formula & symmetry & case & theory & remark & result \\
\hline
Co5Pd & P-3m1 & - & WC & - & density of states N(E) averaged over approximately E$_F$ ± 0.4 eV 0.997 states/eV per atom; DOS spin polarization near E$_F$ -47.99 %; highest spin moment of any atom 1.796 μ_B \\
Mo$_4$W$_3$Nb$_4$ & C2/m & - & PET-OMAD-S (machine-learned potential) & - & lowest optical phonon frequency at Γ (imaginary shown as negative) 58.03 cm⁻¹ \\
Zr5TiZn4 & P4/mmm & (110) surface, 4.6 Å film & DFT-HSE06 & - & calculated band gap 0.00 eV \\
Fe$_4$MoHf & F$\bar{4}$3m & Zr$_{Hf}$ center, 1 of 4 replaced & optB88-vdW & doubtful: it includes the strain energy of another functional's geometry & ΔE$_{sub}$ 0.22 eV \\